DFT results

Task: estimate the BEEF-vdW result for TiBi4 in Ibam.
Answer: N(E) within ~0.4 eV of EF 0.751 states/eV per atom

Task: estimate the GGA-PBEsol result for TaWS5 in C2/c (at 4.5 GPa).
Answer: mean atomic volume 20.0 A^3/atom

Q: What does GGA-PBEsol give for TaW2B4 in Immm (remark: without LO-TO splitting)?
A: The highest Γ-point phonon frequency is 754 1/cm.

Task: estimate the r²SCAN result for Mg2PbZn2Te5 in R3m.
Answer: hole effective mass mh* harmonically averaged over directions 0.882 m₀

Q: What does EAM (force field) give for Pd8Al in I4/mmm (remark: without LO-TO splitting)?
A: The highest Γ-point phonon frequency is 273 1/cm.

Task: estimate the GGA-PBEsol result for VO2 in Pbcn (remark: doubtful: two programs disagree under PBEsol).
Answer: highest spin magnetic moment among all atomic sites 1.065 μB

Task: estimate the GGA-PBEsol result for KCd2Ge2As3 in R-3m.
Answer: formation energy from the elements 0.00 eV/atom

Task: estimate the r²SCAN result for GeS2 in I-42d (+1.5% uniaxial strain along [001]).
Answer: energy relative to the unstrained structure 0.295 meV per atom and longitudinal stress in uniaxial tension (+) or compression (−) 0.258 GPa

Task: estimate the optB86b-vdW result for MnPdN2 in I-42d (constrained to the MnNiN2 lattice).
Answer: computed electronic band gap 0.00 eV

Task: estimate the HSE result for Ag2Al in Pmmn (-1.5% biaxial strain in (001), no Poisson relaxation).
Answer: N(E) within ~0.2 eV of EF 0.283 states/eV per atom

Task: estimate the MS0 result for Lu3PdNi2 in P4/mmm (biaxially strained by -1% in the (100) plane).
Answer: N(E) within ~0.2 eV of EF 0.583 states/eV per atom

Task: estimate the r²SCAN result for Nb4Pd3PtSi8 in I-42m.
Answer: mean atomic volume 15.1 A^3/atom

Task: estimate the r²SCAN result for C4H7I2NS2 in Cc (+1.6% strain applied along the [010] axis).
Answer: minimum optical phonon frequency ω_min at the Γ point (imaginary modes negative) 24.18 1/cm, orientationally averaged electronic relative permittivity εr,∞ 3.572 and n∞ (orientational average) 1.890

Task: estimate the LDA result for C4H3N3 in Pc (remark: doubtful).
Answer: effective mass of electrons 3.47 m₀

Q: What does RPA@r2SCAN give for CO2 in P4_2/mnm?
A: The total energy with respect to the Cc structure is 1073 meV per atom.

Task: estimate the PBEsol+SOC result for NiAuCo3In in P-6m2.
Answer: magnetization M 0.81 μB/atom

Task: estimate the HSE result for Ca2Ge4Se3S3 in P2/m.
Answer: mean atomic volume 22.6 A^3/atom

Task: estimate the PBEsol+DMFT result for LaNiSb in P6_3/mmc (+3.6% biaxial strain in (10-10), no Poisson relaxation).
Answer: largest persistent d-electron local moment in the paramagnet 0.068 μB, max. instantaneous d moment 0.972 μB and quasi-particle mass in units of the bare band mass 1.190

Task: estimate the r²SCAN result for Rb2InAsBr6 in R-3.
Answer: formation energy from the elements -1.27 eV/atom

Q: What does sX-LDA give for V2MoSe6 in P-6m2?
A: The computed electronic band gap is 0.00 eV.

Task: estimate the PBEsol+DMFT result for ScMnPt2 in P4/mmm (biaxially strained by -2.4% in the (001) plane).
Answer: largest persistent d-electron local moment in the paramagnet 3.581 μB and max. instantaneous d moment 3.724 μB

Q: What does HSE give for TlFeSe2 in C2/m (-2% strain applied along the [010] axis) (remark: not the ground state; doubtful)?
A: The energy relative to the unstrained structure is 2.546 meV per atom and the longitudinal stress in uniaxial tension (+) or compression (−) is -1.540 GPa.

Task: estimate the r2SCAN+D3(BJ) result for C7H6FN3O4S2 in P1.
Answer: formation energy from the elements -0.44 eV/atom

Q: What does GGA-PBEsol give for YPd4Cu2Al in R-3m?
A: The formation energy from the elements is -0.59 eV/atom.

Task: estimate the LDA result for Ga4Al4Sb5As3 in P3m1 (-2.25% biaxial strain in the (11-20) plane).
Answer: computed electronic band gap 0.00 eV

Q: What does GGA-PBEsol give for Sn3FeNi12 in P4/mmm?
A: The mean atomic volume is 12.0 A^3/atom.

Task: estimate the SevenNet-l3i5 (machine-learned potential) result for Y3PdZn2Al3 in P-62m.
Answer: minimum optical phonon frequency ω_min at the Γ point (imaginary modes negative) 81.85 1/cm

Q: What does PBEsol+D3(BJ) give for SeS2 in P63/mmc (remark: doubtful: it relaxed to a cell whose proportions differ from the given one's by over 8%)?
A: The N(E) within ~0.2 eV of EF is 0.472 states/eV per atom and the total energy with respect to the R-3m structure is 238.8 meV per atom.

Q: What does r²SCAN give for RbCoBiCl6 in P312 (ferromagnetic)?
A: The magnetization M is 0.33 μB/atom.

Task: estimate the LDA result for ZrMnPd6 in P4/mmm.
Answer: mean atomic volume 14.6 A^3/atom

Q: What does LDA give for TiAu in Pm-3m (constrained to the WAu lattice) (remark: doubtful)?
A: The magnetization M is 0.00 μB/atom.

Q: What does r²SCAN give for Ni2CrAl3O8 in R-3m?
A: The highest spin magnetic moment among all atomic sites is 2.907 μB.